First-principles data

According to time-dependent r2SCAN, LaBS3 (space group Pna2_1) has a main EELS peak energy (TDDFT) of 22.4 eV.
According to r2SCAN's bands fitted to HSE06's (with spin-orbit coupling), CaSn4Te5 (space group I4/m) (temperature: 600, bands: hse06, carriers: electrons, doping: 19) has a band gap used in the calculation (HSE06 with spin-orbit coupling) of 0.71 eV.